Calculations on Zr8Co2Pd (C2/m) with DFT (r2SCAN) yield a reflectance (450 nm) of 53 %, a reflectance (550 nm) of 53 %, a reflectance (633 nm) of 56 % and a reflectance (650 nm) of 57 %.